Computed values

When Ca3Ni8In [R3m] is calculated with OFR2 (remark: doubtful: it includes the strain energy of another functional's geometry), the ΔHf is -0.18 eV atom⁻¹. When TaAlCo2Cu2 [Imm2] is calculated with DFT-HSE06, the calculated energy gap is 0.00 eV. When NbRh [P4/mmm] is calculated with r2SCAN+rVV10, the mean density of states in a window of roughly ±0.4 eV centred on EF is 0.805 states/eV per atom. We ran DFT-r2SCAN on the (110) surface of Hf4TiZn5 [P4/mmm] (9.1 Å film) and found that its γ_surf is 1.96 J m⁻². We ran DFT-r2SCAN on a ruthenium atom occupying an iron lattice site (site 1 of 4) in Fe7Pt6Pd [P4/mmm] (7.14% Ru doping) and found that its mean density of states in a window of roughly ±0.4 eV centred on EF is 0.608 states/eV per atom, its spin polarisation of the electronic states near the Fermi level is -38.11 %, its total spin magnetic moment of the cell is 45.46 μ_B and its maximum local spin moment is 3.287 μ_B. We ran DFT-r2SCAN on AuCoS2(10-10) surface [R-3m] (slab thickness = 3.8 Å) and found that its mean nearest-neighbour distance is 2.193 Å, its height difference between the highest and lowest nuclei in the film is 4.268 Å and its minimum nearest-neighbour distance is 2.069 Å. We ran rVV10 on a sheet of RhPoAt [C2/m] (3 layers) (remark: doubtful: the gap is so narrow that the bands may be crossed or inverted) and found that its calculated energy gap is 0.05 eV. When CrIr2Rh [I4/mmm] is calculated with DFT (LDA), the mean density of states in a window of roughly ±0.2 eV centred on EF is 1.065 states/eV per atom, the mean Fermi velocity ⟨vF⟩ is 4.189 10⁵ m/s, the spin polarisation of the electronic states near the Fermi level is 15.42 % and the maximum local spin moment is 0.882 μ_B. We ran DFT-r2SCAN on ordered Sn0.25Ge0.75Se2 [C2] and found that its calculated largest spacing between adjacent energy levels near the Fermi level is 1.921 eV and its calculated occupied-unoccupied gap is 1.921 eV. We ran DFT-r2SCAN on PtPd2Cu(110) surface [Cmcm] (slab thickness = 10.8 Å) and found that its E_vac − EF is 4.97 eV. When a substitutional titanium impurity in molybdenum [Im-3m] (substituted fraction x = 1/32) is calculated with DFT-HSE06, the mean density of states in a window of roughly ±0.4 eV centred on EF is 0.435 states/eV per atom. When Nb3Au2(110) surface [I4/mmm] (slab thickness = 4.8 Å) is calculated with DFT-HSE06, the mean density of states in a window of roughly ±0.2 eV centred on EF is 0.603 states/eV per atom. When HfTiNbN3(11-20) surface [P3m1] (slab thickness = 6.2 Å) is calculated with DFT-r2SCAN, the γ_surf is 2.65 J m⁻². We ran DFT-HSE06 on Ba substituting for Sr in Sr2Pd3 [C2/c] (1 in 12) and found that its mean density of states in a window of roughly ±0.4 eV centred on EF is 0.215 states/eV per atom. When a neutral vacant nickel site (4-fold site) in PtNi5Se8 [I-4m2] (supercell of 28 atoms) is calculated with DFT-r2SCAN, the average displacement of first-nearest-neighbor atoms away from the defect site is 0.092 Å and the maximum host-atom displacement is 0.093 Å. We ran DFT-r2SCAN on a neutral H interstitial in Si6Ge5Sn [P-4m2] (24-atom cell) and found that its calculated occupied-unoccupied gap is 0.000 eV. We ran DFT-PBEsol on a (110) slab of TiW2Mn (approximately 9 Å thick) and found that its E_vac − EF is 4.78 eV. We ran HSE06+D3(BJ) on neutral antisite tin on the sulfur sublattice (site 2 of 4) in ZrSnPt2S8 [P-3m1] (36-atom cell, μi = μi(pure element)) (remark: doubtful: it includes the strain energy of another functional's geometry) and found that its formation energy is 2.08 eV. We ran r2SCAN-L on a neutral vacant calcium site in CaPdNiAl5 [Imm2] (32-atom cell, μi = μi(pure element)) (remark: doubtful: it includes the strain energy of another functional's geometry) and found that its formation energy is 3.34 eV. We ran mBJ on AgLiCdSiSe2S2 [P1] and found that its strong optical absorption onset E_onset at 10 μm⁻¹ is 3.645 eV, its R(589 nm) is 16.33 %, its refractive index n (λ = 589 nm) is 2.356, its extinction coefficient at 589 nm is 0.000, its refractive index n (λ = 193 nm) is 2.215 and its extinction coefficient at 193 nm is 1.231. When a neutral vacant sulfur site (next to 1 Cr and 2 In) in a sheet of InCrS3 (supercell of 20 atoms) is calculated with DFT-r2SCAN, the total spin magnetic moment of the cell is 12 μ_B and the maximum local spin moment is 2.946 μ_B. We ran DFT-r2SCAN on ordered Na0.25Li0.75O [Cm] and found that its electron band mass is 1.17 m0. When a neutral vacant zinc site in HgZn2SeTe2 [I-4m2] (30-atom cell, μi = μi(pure element)) is calculated with LAK (remark: doubtful: it includes the strain energy of another functional's geometry), the formation energy is 2.22 eV. We ran DFT-HSE06 on a vanadium atom occupying an yttrium lattice site (site 1 of 2) in cubic yttrium oxide [Ia-3] (substituted fraction x = 1/16) (remark: doubtful) and found that its calculated largest spacing between adjacent energy levels near the Fermi level is 3.356 eV. In the lab, undoped Y2O3 (Ia-3) shows a band gap of 5.8 eV.